Computed values

## MnTaTi$_{2}$ (P4/mmm)
GGA-PBEsol results
lowest optical phonon at the zone centre (negative if imaginary): 132.0 cm⁻¹

## GeTe, neutral Ge vacancy in a sheet, 36-atom cell
DFT-LDA results
calculated widest gap near the Fermi level: 0.573 eV
calculated gap between filled and empty levels: 0.000 eV

## AuRu$_{2}$Y$_{5}$ (Fmmm), substitutional Ag impurity at the Au site, on 1 of 4 sublattice sites
optB88-vdW results
density of states within about 0.4 eV of the Fermi level: 0.811 states/eV per atom

## YSc2Al2N5 (C2/m)
r²SCAN results
hole mass (harmonic mean over directions): 0.477 m_e